DFT results

SrV10O15 [Cmce] by r2SCAN+U with independent particles and r2SCAN+U's gap -> independent-particle electronic dielectric constant 8.07, abs. coeff. (589 nm) 12.84 per μm, maximum theoretical power conversion efficiency (PCE) of a solar absorber layer 30 nm thick 13.2 %
W2TlSbO8 [P-1, no. 2] by DFT-r2SCAN -> B0 29 GPa
lithium strontium copper antimonide LiSrCu2Sb2 [P-3m1, no. 164] by DFT-r2SCAN -> formation energy -0.58 eV atom⁻¹
cesium copper niobium telluride Cs2CuNbTe4 [Fddd, no. 70], temperature: 300 by DFT-r2SCAN -> lattice thermal conductivity along the most conductive direction at room temperature (BTE, r2SCAN) 0.75 W/m·K, average LTC at room temperature excluding isotope scattering, from r2SCAN Boltzmann transport calculations 0.41 W/m·K, four-phonon scattering rate of heat-carrying phonons normalized to their total rate at room temperature (Boltzmann equation, r2SCAN functional) 17.0 %, phonon MFP at 50% of cumulative κL at room temperature from the Boltzmann transport equation with r2SCAN 7.4 nm, a-axis lattice thermal conductivity at room temperature (r2SCAN, phonon BTE) 0.75 W/m·K, b-axis lattice thermal conductivity at room temperature from the Boltzmann transport equation with r2SCAN 0.30 W/m·K